Computed values

gaseous OsO3F, name: fluorotrioxoosmium
functional: ωB97X-D3(BJ)
widest O–Os–O angle: 118 degrees

an N dangling bond (backed by two Si) near the interface of Si4O5N2 on Si(001), 3.7 Å into the amorphous Si4O5N2 from interface 2, total charge 0, reaction: N• + H2 → N-H + H
functional: LC-ωPBE
remark: one path at one site in one model; not checked against measurements
EFS − E(DB⁰) − E(H2, gas): -0.59 eV
reaction energy at infinite separation of reactants and products: -0.69 eV

cubic BN, Sb at the B position, defects of charge +2 at 1 × 10²⁰ cm⁻³, no scattering by free electrons or holes
functional: HSE06 (partly with r2SCAN force constants) + T-matrix and Boltzmann transport
remark: the same calculation in r2SCAN missed its lab check on dopants that give free carriers; the defect's scattering is probably a little low; from a small supercell, whose images affect the defect strongly
200 K lattice thermal conductivity: 391 W/(m K)
400 K lattice thermal conductivity: 301 W/(m K)
600 K lattice thermal conductivity: 267 W/(m K)

BCl3 adsorbate on a clean TiN(100) substrate, associative (non-dissociative) adsorption at 0.86 nm⁻²
functional: r2SCAN+rVV10
remark: this method missed its lab check
ΔE_ads (negative means binding): -2.43 eV

Cu2Cd Laves phase [P63/mmc], r2SCAN structure
functional: GGA-PBEsol
resistivity–mean free path product for transport along a, constant-λ approximation: 8.90 ×10⁻¹⁶ Ω m²
c-axis ρ₀λ figure of merit in the constant-mean-free-path approximation: 10.6 ×10⁻¹⁶ Ω m²
resistivity-mean free path product ρλ in the constant-λ approximation (from the orientationally averaged conductivity): 9.40 ×10⁻¹⁶ Ω m²

NbSi2 [P6_222, hexagonal], Nb monovacancy
functional: RPBE
remark: the same calculation in r2SCAN missed its lab check on diffusion in compounds; a lower path may exist
migration barrier perpendicular to the c axis: 4.51 eV
basal-plane diffusion activation energy Q, E_f + Em, stoichiometric composition at 300 °C: 6.72 eV
migration energy along the c axis: 4.51 eV
activation energy for diffusion along c (formation + migration), stoichiometric crystal at 300 °C: 6.72 eV

wurtzite AlN with 12.5% Ca and 12.5% Hf on the cation sublattice, σ = 0, monodomain, single SQS configuration, Al36Ca6Hf6N48
functional: DFT-LDA
remark: the same calculation in r2SCAN+rVV10 missed its lab check
piezoelectric tensor component d33: 16.1 pm/V
piezoelectric tensor component d31: -6.2 pm/V
piezoelectric tensor component d15: -3.5 pm/V
d33,f of a substrate-clamped film along the c axis: 9.48 pm/V

Mo(NH2)F3* → Mo(NH)F3* + H* on the Mo/N-terminated β-Mo2N(001) surface
functional: RPBE//rev-vdW-DF2
remark: the program warned about an electronic state
transition-state energy relative to the adsorbed reactant: 1.23 eV

entrance-channel complex for gas-phase formation of W(SiCl3)Cl4 from WCl5 and SiCl2 by insertion, spin-1/2 state
functional: PW6B95-D3(BJ)//ωB97X-D3(BJ)
remark: not checked against measurements; strong spin-orbit coupling is left out
ΔH(298 K) relative to separated reactants: -63.6 kJ/mol

amorphous oxide with a metal composition of In:Ga:Zn = 1:1:4, Zn atom (bonded to 5 O; to 4 O without the defect; 3.85 Å from the defect) at an O vacancy holding two H (charge +2; as one H on metal and a hydroxyl; the missing O was bonded to 2 Ga and 1 Zn; nearest metals Ga at 1.8 Å, Zn at 1.9 Å, Ga at 2.0 Å, Ga at 3.2 Å and Ga at 3.4 Å)
functional: r²SCAN
remark: such values missed their lab check; a learned potential made the glass
⁶⁷Zn quadrupole coupling C_Q (eQV_zz/h): -18.4 MHz
electric field gradient asymmetry parameter: 0.82

SiC [P6_3mc, hexagonal], 1/3[2-1-10](0001) slip, 4H, shuffle-set plane, n-type with a carrier concentration of 10×10²⁰ cm⁻³
functional: HSE06 on r2SCAN geometries
remark: not checked against measurements
unstable stacking fault energy γ_usf with relaxation only normal to the slip plane: 3944 mJ/m²

RhF4 on Al/Rh-terminated RhAl(110)
functional: r2SCAN+rVV10//rev-vdW-DF2
remark: the same calculation in rev-vdW-DF2 missed its lab check
binding energy to the surface (negative if bound): -6.84 eV
formation energy (reference species: Rh(s), HF(g), H2(g)): -1.97 eV

process ZnHF(g) + e⁻ → ZnF(g) + H⁺(g) + 2e⁻
functional: PBE0-D3(BJ)//ωB97X-D3(BJ)
remark: not checked against measurements
thermochemical onset at 0 K: 16.95 eV

Si0.5Ge0.5(100)-(2×1) slab with one H adsorbed on each atom of the surface dimers, reaction Ge-H* + PH3 → Ge-PH2* + H2, lateral cell area: 1.22 nm²
functional: r2SCAN+rVV10
remark: this method missed its lab check on barriers; one random arrangement of the alloy
activation barrier from the adsorbed state: 2.13 eV
transition-state energy referenced to the reactants at infinite separation: 1.90 eV

ZnGaInO4 [P2/m, monoclinic], P at the O position, with an ordered cation distribution, O site with local environment 2 Ga + 2 Zn, mean neighbour distance 2.03 Å, net spin moment 0 μB when the charge is +1 and 1 μB when it is 0, in a metastable geometry when it is +1
functional: HSE
remark: one charge is never the lowest (negative U); from an extrapolated curve; such values missed their lab check
E_rel (q = 0, from the q = +1 geometry): 2.51 eV

interstitial H in amorphous In-Ga-Zn oxide (In:Ga:Zn = 2:1:1), 171-atom sample no. 3
functional: HSE
remark: a learned potential made the glass; the activation energy is too high, to judge by measurements
long-range migration barrier from the lowest-energy site, charge state +1: 1.53 eV

gas-phase ion-pair formation e⁻ + InCl3(thf) → InCl2(thf)⁺ + Cl⁻ + e⁻, thf: tetrahydrofuran
functional: ωB97M-V//ωB97X-D3(BJ)
remark: not checked against measurements
thermochemical onset at 0 K: 7.15 eV

CF2 on OH/H-terminated Ge(100)-(2×1), one of each per dimer, with the OH groups all on one side of the dimer row, associative (non-dissociative) adsorption at 0.78 nm⁻²
functional: HSE06-D3//r2SCAN+rVV10
remark: not checked against measurements; at best metastable, as a reacted form is lower in r2SCAN+rVV10
ΔE_ads (negative means binding): -0.39 eV

gas-phase dissociative electron attachment e⁻ + Zr(vinyl)4 → Zr(vinyl)3 + C2H3⁻
functional: PBE0-D3(BJ)//ωB97X-D3(BJ)
remark: not checked against measurements
thermochemical onset at 0 K: 2.57 eV

wurtzite AlN with Mg on 16.7% of the cation sites and Hf on 16.7% of the cation sites, (0001) film at +2% biaxial strain, one quasi-random Al32Mg8Hf8N48 cell
functional: r²SCAN
remark: not checked against measurements
open-circuit LA velocity along c, vL^D: 7.41 km s⁻¹

amorphous oxide with a metal composition of In:Ga:Zn = 1:3:6, O atom (bonded to 1 Ga and 3 Zn at 1.88 to 2.17 Å), undefected host, quenched structure no. 4
functional: r2SCAN with semicore states
remark: such values missed their lab check; a learned potential made the glass
¹⁷O quadrupolar coupling constant C_Q: 3.45 MHz

Cu4La5P4O4Cl2 [I4/mmm, tetragonal], at the r2SCAN equilibrium geometry
functional: LAK + Boltzmann transport with a constant mean free path
remark: not checked against measurements
Δρ⊥/ρ0 (orbital, averaged over three axes, Bλ = 100 T·nm): 2.1 %
Δρ⊥/ρ0 (orbital, averaged over three axes, Bλ = 1000 T·nm): 88 %
orbital magnetoresistance with field parallel to current (average of three axes, B times mean free path = 100 T nm): 0.12 %
orbital magnetoresistance with field parallel to current (average of three axes, B times mean free path = 1000 T nm): 0.52 %

amorphous In-Ga-Zn oxide (In:Ga:Zn = 2:1:2), O atom (bonded to 2 In and 2 Zn; 3.04 Å from the defect) at an O vacancy (charge +2; the missing O was bonded to 2 In and 1 Zn; nearest metals In at 2.3 Å, In at 2.4 Å, Zn at 2.8 Å, In at 2.8 Å and In at 3.1 Å)
functional: HSE06 on r2SCAN geometries
remark: such values missed their lab check; a learned potential made the glass
¹⁷O quadrupolar coupling constant C_Q: 1.28 MHz

clean RuAl(110) surface, O atom (bonded to Ru, and to Al and 2 Ru of the surface; one of 4 alike) of intact adsorbed RuO4, θ = 1.00 nm⁻²
functional: PBEsol ΔSCF on r2SCAN+rVV10 geometries
remark: its lab check passed, but had no case like this; partly dissociated, with a bond stretched by over 18%; at best metastable, as a reacted form is lower
O 1s BE (vs. EF, one-point calibration to experiment): 530.46 eV

the aqueous equilibrium [TaO(OH)3(H2O)2] + C4H6O4 ⇌ [TaO(C4H5O4)(OH)2(H2O)2] + H2O, ligand, in any protonation state: succinate
functional: PBE0-D3(BJ)/SMD//B3LYP-D4 with 12 explicit outer waters
remark: not checked against measurements, and ωB97M-V/SMD's mean absolute error on binding constants is 1.8 log units
log Keq at 25 °C: 2.6

alpha-quartz SiO2 [P3_221, trigonal], Mg at the Si position, charge -1, spin 1/2, about C1 symmetry, nucleus: O with 2 Si at 1.61 to 1.62 Å, 2.58 Å from the atom with the most spin
functional: DD-PBE0 on HSE06 geometries
remark: HSE06, which gave the structure, may spread the hole too far
Fermi contact hyperfine coupling a_iso of ¹⁷O: -3.99 MHz
axial component of the ¹⁷O hyperfine tensor, (A∥ − A_iso)/2: -8.48 MHz
e²qQ/h for ¹⁷O: -5.42 MHz
Voronoi atomic spin population ρ: 0.042 electrons

one Pt atom on free-standing graphene with a divacancy whose 4 rim atoms are replaced by O
functional: HSE06+rVV10 on r2SCAN+rVV10 geometries
remark: the same calculation in r2SCAN+rVV10 missed its lab check
E_ads at the most favorable site, referenced to the isolated atom, positive for binding: 2.45 eV
transition-state energy for penetration relative to the free atom: 0.44 eV
energy of the most strongly bound site measured from the adatom state on the pristine sheet: -0.85 eV
saddle-point energy for permeation through the sheet, relative to an adatom on the pristine sheet: 2.04 eV

aqueous-phase [Ga(NO3)2(H2O)4]+, octahedral, singlet, ligand bound by 2 O; ligand, in any protonation state: nitrate
functional: ωB97M-V/SMD//B3LYP-D4 with no outer waters
highest occupied MO energy: -11.121 eV
lowest unoccupied molecular orbital (LUMO) energy (state may be diffuse): 0.336 eV
continuum solvation energy: -407.5 kJ/mol
electric dipole moment with respect to the center of mass: 2.72 D

transition state of the gas-phase reaction HfCp2Cl2 + Si(NH2)3 → HfCp2Cl + SiCl(NH2)3, doublet path; second reactant: a molecular model of a K centre, which is a threefold Si with an unpaired electron; surface modeled: silicon nitride
functional: ωB97X-D3(BJ)
r(Hf–Cl) for the bond being broken: 2.41 Å
Mayer bond order of the scissile hafnium–chlorine bond: 0.91
interatomic distance R(Si-Cl) of the incipient bond: 2.82 Å
MBO(Si···Cl) for the bond being formed: 0.24

bare Pt(111), reaction Ru(C6H6)(chd) → C12H13Ru* + H* (by C-H scission; Ru(C6H6)(chd) = (benzene)(1,3-cyclohexadiene)ruthenium), 1.07 nm² cell, gas at 10 Pa
functional: transition-state theory on optB88-vdW//r2SCAN+rVV10
remark: r2SCAN+rVV10 missed its lab check on sticking probabilities; a lower, reacted state exists; its electronic state is in doubt; the saddle may be that of another motion
activation energy for reaction out of the adsorbed state from the Arrhenius equation at 250 °C: 0.50 eV
log10 of the first-order rate constant for reaction of the adsorbed species, in s⁻¹, at 250 °C: 7.8
log10 of the backward rate constant (s⁻¹) at 250 °C: -1.4
log10 γ (γ = reaction probability per collision) at 250 °C: 0.0

monoclinic HfO2, pair made of an O monovacancy and C at the O position, charge +1, spin 1/2, on the O site with 4 Hf at a mean 2.20 Å and the O site with 3 Hf at a mean 2.08 Å, about C1 symmetry, nucleus: Hf with 5 O at 2.04 to 2.17 Å and 1 C at 2.16 Å, 2.16 Å from the atom with the most spin
functional: HSE
remark: this charge is never the stable one
Voronoi atomic spin population ρ: 0.023 electrons
spin-up minus spin-down s occupation in the atom's PAW sphere: 0.001 electrons
l = 1 component of the spin population in the atom's PAW sphere: 0.002 electrons
d-orbital spin population in the atom's PAW sphere: 0.020 electrons

WSi2 [I4/mmm, tetragonal], Sn dissolved, Δμi ≤ 0 and vacancy E_f ≥ 0 as the only bounds on the rich limits, no limits from other compounds
functional: PBEsol on r2SCAN geometries
remark: not checked against measurements; may not be converged with the cell's size; a lower, disordered structure isn't counted; this route is in doubt
activation energy for interstitial diffusion at equilibrium under W-rich conditions, referenced to the most stable site: 9.22 eV
activation energy for interstitial diffusion at equilibrium under Si-rich conditions, referenced to the most stable site: 8.55 eV